{"compound": "YTaC2", "space_group": "R-3m", "method": "PET-MAD-S 1.6 (machine-learned potential)", "bulk modulus [GPa]": 188}
{"compound": "Pt2Co2GeSi3", "space_group": "Pm", "method": "PET-OMat-S (machine-learned potential)", "bulk modulus [GPa]": 171}
{"compound": "L12 Ni3Fe", "space_group": "Pm-3m", "method": "AM05", "bulk modulus [GPa]": 222}
{"compound": "ordered Sn0.2Si0.8C", "space_group": "I-4m2", "method": "GFN1-xTB (tight binding)", "bulk modulus [GPa]": 196}
{"compound": "SC16 GaAs", "space_group": "Pa-3", "method": "PET-OMAD-S (machine-learned potential)", "bulk modulus [GPa]": 60, "experimental value": "GaAs (F-43m): bulk modulus 75.4 GPa (298 K, adiabatic)"}
{"compound": "YH3", "space_group": "Pm-3m", "method": "GGA-PBEsol", "bulk modulus [GPa]": 36, "experimental value": "YH3 (hexagonal (hcp metal sublattice), P-3c1): bulk modulus 71.9 GPa (pressure derivative 5.0, equation of state fit)"}
{"compound": "Rb2MgZnF6", "space_group": "P4/mmm", "method": "GGA-PBEsol", "bulk modulus [GPa]": 76}
{"compound": "Hf2SnSiO8", "space_group": "I-4m2", "method": "MACE-MPA-0+D3(BJ) (machine-learned potential)", "bulk modulus [GPa]": 206}